We ran r²SCAN ΔSCF on r²SCAN+rVV10 geometries on a C atom (in C3H8O2V; bonded to H, O and 2 C) of the adsorbed product of the step O-VO(OiPr)2* → O-VHO(OiPr)* + Me2C=O (earlier: VO(OiPr)3 binds at O-H and loses OiPr as iPrOH) on α-cristobalite SiO2(101) with 4.9 single silanols per nm² (coverage 0.61 per nm²) (remark: not checked against measurements; the product may have lower forms) and found that its core-level C 1s binding-energy shift (relative to C bonded to H, O and 2 C in gaseous VO(OiPr)3) is 0.23 eV, its initial-state part of the C 1s shift (relative to C bonded to H, O and 2 C in gaseous VO(OiPr)3) is 0.71 eV and its final-state (screening) part of the C 1s shift (relative to C bonded to H, O and 2 C in gaseous VO(OiPr)3) is -0.48 eV.